Simulation summary

Task: estimate the r²SCAN with HSE06 band edges result for a substitutional molybdenum impurity at the vanadium site (Mo_{V}) in Sr2VN3 (C2/c, no. 15) (at the defect's most favorable μ limit) (remark: further charges may be stable).
Answer: charge-state 0 formation energy (E_F at the VB maximum) 0.58 eV

Task: estimate the HSE06 with spin–orbit coupling result for scrutinyite (PbO2).
Answer: intrinsic carrier concentration n_i at T = 300 K 1e+17 cm^-3, intrinsic carrier concentration n_i at T = 600 K 3.3e+18 cm^-3 and intrinsic carrier concentration n_i at T = 900 K 1.4e+19 cm^-3

Task: estimate the r²SCAN with HSE06 band edges result for interstitial Al in GaAlP2 (R3m) (in the growth that favours it most) (remark: further charges may be stable).
Answer: charge-state +1 formation energy (E_F at the VB maximum) 1.87 eV

Task: estimate the HSE06 with spin–orbit coupling result for the junction between Al0.8125In0.1875N and Ga0.5Al0.5N, (0001) orientation, at the in-plane lattice constant of GaN (remark: this method failed a lab check: barrier for holes).
Answer: barrier height for holes going from Al0.8125In0.1875N to Ga0.5Al0.5N -0.069 eV

Q: What does r²SCAN with spin–orbit coupling give for MoPt6Al (P4/mmm, no. 123)?
A: The magnetic anisotropy constant K is -0.42 MJ/m³ and the magnetic anisotropy energy (MAE) is -0.31 meV per magnetic atom.

Task: estimate the r2SCAN meta-GGA result for MgZr2Nb (P4/mmm, no. 123).
Answer: universal elastic anisotropy index 1.4

Q: What does r²SCAN+rVV10 give for TbBr (R-3m, no. 166)?
A: The non-4f contribution to the total magnetic moment is 0.00 μB per formula unit.

Task: estimate the r2SCAN meta-GGA result for Ge(110) contacted by NbN.
Answer: interfacial energy 1.42 J/m2

Task: estimate the r²SCAN+rVV10 result for YAuTe2 (Amm2, no. 38).
Answer: principal EFG component V_zz at the Au site 2.19 ×10²¹ V/m², (V_xx − V_yy)/V_zz at the Au site 0.39, Au NQCC (absolute value) 29.0 MHz and highest NQR transition frequency for Au 14.9 MHz

Task: estimate the HSE06 hybrid DFT result for the complex formed by substitutional gallium and substitutional tin (Ga_{Si}–Sn_{Si}) in Si.
Answer: pairing energy (p-type limit, E_F = E_v, energy cost of separating the pair) 0.17 eV

Q: What does r²SCAN with spin–orbit coupling give for BaSrBi2O6 (P2_1, no. 4) (remark: The undoped crystal's own electrons and holes change the coefficient by 10 μV/K or more up to 10¹⁸ per cm³ at 600 K and up to 10¹⁹ at 900 K, and the second set's often at heavier doping and lower temperature too. Those values, of which some even have their sign reversed, hang on the gap, and on giving electrons and holes the same relaxation time. r2SCAN usually makes a gap too narrow. HSE06 gives these bands a gap of 1.01 eV)?
A: The undoped electrical conductivity over relaxation time along the best-conducting direction at 300 K is 4.2e-05 ×10¹⁸ per Ω m s and the undoped σ/τ along the second-best conducting axis at 300 K is 4.1e-05 ×10¹⁸ per Ω m s.

Task: estimate the r²SCAN+rVV10 result for Pb2HgO2Cl2 (C2/m, no. 12).
Answer: principal EFG component V_zz at the Hg site -58.7 ×10²¹ V/m², (V_xx − V_yy)/V_zz at the Hg site 0.17, Hg NQCC (absolute value) 549 MHz and highest NQR transition frequency for Hg 276 MHz

Q: What does r2SCAN meta-GGA give for Ce3Co11B4 (P6/mmm, no. 191)?
A: The energy above the hull (EAH) is 11 meV atom⁻¹, the DOS at the Fermi level is 0.58 per eV per atom and the γ_band is 24.7 mJ/(mol K²).

Task: estimate the r²SCAN+rVV10 result for In2BiAs (I-42d).
Answer: Bi NQCC (absolute value) 27.1 MHz and highest NQR transition frequency for Bi 4.52 MHz

Q: What does r²SCAN+rVV10 give for Zr3GeO8(001) deposited on ZrS3(001)?
A: The interfacial dipole is 0.32 eV.

Q: What does HSE06 with spin–orbit coupling give for BiGaS3 (Ama2, no. 40)?
A: The intrinsic electrical conductivity in the a direction divided by the relaxation time at 900 K is 5.6e-05 ×10¹⁸ per Ω m s, the σ_bb/τ at zero doping and T = 900 K is 3.7e-05 ×10¹⁸ per Ω m s and the intrinsic σ/τ along c at 900 K is 1.8e-05 ×10¹⁸ per Ω m s.

Q: What does r2SCAN meta-GGA give for 193Ir Mössbauer spectroscopy of YIrIn2 (Cmcm, no. 63)?
A: The Ir quadrupole splitting is -1.08 mm/s, the principal EFG component V_zz at the Ir site is -6.45 ×10²¹ V/m² and the (V_xx − V_yy)/V_zz at the Ir site is 0.73.

Q: What does r²SCAN with spin–orbit coupling give for Na3Cr2H9 (P-3m1)?
A: The magnetic anisotropy constant K is -0.018 MJ/m³ and the magnetic anisotropy energy (MAE) is -0.0082 meV per magnetic atom.

Task: estimate the r2SCAN meta-GGA result for CaPdPtGa5 (Imm2).
Answer: principal EFG component V_zz at the Pt site 7.59 ×10²¹ V/m² and (V_xx − V_yy)/V_zz at the Pt site 0.73

Q: What does r2SCAN meta-GGA give for 193Ir Mössbauer spectroscopy of RhIr2Al3 (P4/mmm, no. 123)?
A: The Ir quadrupole splitting is -0.18 mm/s, the principal EFG component V_zz at the Ir site is -1.19 ×10²¹ V/m² and the (V_xx − V_yy)/V_zz at the Ir site is 0.00.

Task: estimate the r2SCAN meta-GGA result for PtAg2Au6 (C2/m, no. 12).
Answer: principal EFG component V_zz at the Pt site -0.87 ×10²¹ V/m² and (V_xx − V_yy)/V_zz at the Pt site 0.78

Q: What does r2SCAN meta-GGA give for B2 TaRu (Pm-3m)?
A: The spin-wave stiffness coefficient is 1390 meV Å² and the magnetic exchange stiffness (A_ex) is 9.6 pJ/m.

Task: estimate the r2SCAN meta-GGA result for amorphous Co–Fe–Y (59 at.% Co, 28 at.% Fe and 13 at.% Y) (remark: a learned potential made the glass; the density missed its lab check).
Answer: mean coordination by solid-angle shells 12.380 and mean bond length by solid-angle shells 2.67 Å

Task: estimate the r²SCAN+rVV10 result for P213 RuSi(100) on R3m Ga3PO7(11-20).
Answer: separation work 1.91 J/m2 and interfacial dipole -0.54 eV